{"compound": "SiHCH3 adsorbate on Ni(111)", "method": "rev-vdW-DF2", "shortest interfacial Si–Ni bond, adsorbate Si to surface Ni [Å]": 2.20, "shortest interfacial H–Ni bond, adsorbate H to surface Ni [Å]": 1.54, "d(C–H) in the adsorbate [Å]": 1.10, "d(C–Si) in the adsorbate [Å]": 1.87, "d(Si–H) in the adsorbate [Å]": 1.81}
{"compound": "SiH3(NEt2) adsorbed on bare NiSi(010), in the setting Pnma, whose b is the shortest axis", "system": "molecularly adsorbed at 0.89 per nm²", "method": "vdW-DF2", "remark": "the thin slab distorts; the surface is metastable, as it has a lower form", "closest bonding distance of adsorbate Si to surface Ni [Å]": 2.27}
{"compound": "cyclic surface species [C(CH2CH3)(SiH)CHCHCHCH] on the Si termination of NiSi2(111)", "method": "rev-vdW-DF2", "shortest interfacial Si–Ni bond, adsorbate Si to surface Ni [Å]": 2.35, "d_min(Si_ads-Si_surf) [Å]": 2.39, "shortest interfacial C–Si bond, adsorbate C to surface Si [Å]": 1.97, "max. C-C bond length (adsorbate) [Å]": 1.59, "d(C–Si) in the adsorbate [Å]": 1.94, "d(Si–H) in the adsorbate [Å]": 1.50}
{"compound": "SiClI adsorbed on Ni-terminated δ-Ni2Si(100) (axes b < a < c)", "method": "rev-vdW-DF2", "remark": "an adsorbate has partly split", "shortest interfacial Si–Ni bond, adsorbate Si to surface Ni [Å]": 2.18, "d_min(Si_ads-Si_surf) [Å]": 2.89, "shortest interfacial I–Ni bond, adsorbate I to surface Ni [Å]": 2.58, "d(Cl–Si) in the adsorbate [Å]": 2.08, "d(Si–I) in the adsorbate [Å]": 3.04}
{"compound": "Si2H6 on clean NiAl(110)", "system": "molecularly adsorbed at 1.08 per nm²", "method": "r2SCAN+rVV10", "remark": "partly dissociated, with a bond stretched by over 18%", "closest bonding distance of adsorbate Si to surface Ni [Å]": 2.28, "closest bonding distance of adsorbate H to surface Ni [Å]": 1.55, "largest change in Si–Si bond distance upon adsorption [Å]": 0.549, "largest Si-H bond length change upon adsorption [Å]": 0.223}